Calculated properties

HSEsol predicts that ordered Rb0.75K0.25Cl2 (P1) (remark: doubtful: it includes the strain energy of another functional's geometry) has an energy of mixing ΔE_mix (reference states: KCl2 and RbCl2, both in space group C2/m) of 2.699 meV atom⁻¹.
HSE06 gives ordered Rb0.5K0.5Cl2 (P-1) (remark: doubtful: it includes the strain energy of another functional's geometry) an energy of mixing ΔE_mix (reference states: KCl2 and RbCl2, both in space group C2/m) of 3.982 meV atom⁻¹.
HSE06 predicts that ordered Rb0.25K0.75Cl2 (P1) (remark: doubtful: it includes the strain energy of another functional's geometry) has an energy of mixing ΔE_mix (reference states: KCl2 and RbCl2, both in space group C2/m) of 3.042 meV atom⁻¹.